L12 CrPt3 (space group No. 221), (311)-oriented surface, 3.5 Å thick by vdW-DF-cx -> average DOS within approximately ±0.2 eV of the Fermi level 1.196 states/eV per atom, spin polarization around the Fermi energy 44.40 %, highest spin magnetic moment among all atomic sites 3.277 μ_B
ScTaRuFe (space group No. 216), (110)-oriented surface, 8.7 Å thick by r²SCAN-L -> average DOS within approximately ±0.2 eV of the Fermi level 0.783 states/eV per atom
Ir4P3N5 (space group No. 1) by SevenNet-l3i5 (machine-learned potential) -> shear sound speed (polycrystalline) 2.111 km s⁻¹, θ_D^el 307.7 K
TaIrGe (space group P-43m) by MACE-MPA-0 (machine-learned potential) -> polycrystalline Poisson's ratio ν (Hill average) 0.360, longitudinal wave velocity of the polycrystalline aggregate 4.268 km s⁻¹, shear sound speed (polycrystalline) 1.997 km s⁻¹, θ_D^el 251.0 K
Zr2TiSi2 (space group P4/mbm), (100) surface, 3.4 Å film by GAM -> average DOS within approximately ±0.2 eV of the Fermi level 1.480 states/eV per atom
SrAuP (space group No. 71), Sb_P, 1 in every 8 substituted by DFT-r2SCAN -> unit-cell parameter a 4.388 Å, unit cell dimension b 7.632 Å, lattice parameter c 8.548 Å, doped-site bond distance d_avg, averaged over the 3 nearest neighbours 2.650 Å, relative change in volume per atom 2.923 %
Mo4Te5S3 (space group Cm) by DFT-HSE06 -> computed bandgap 1.32 eV
CoPt3CuNi3 (space group No. 5) by MACE-MPA-0 (machine-learned potential) -> incompressibility 209 GPa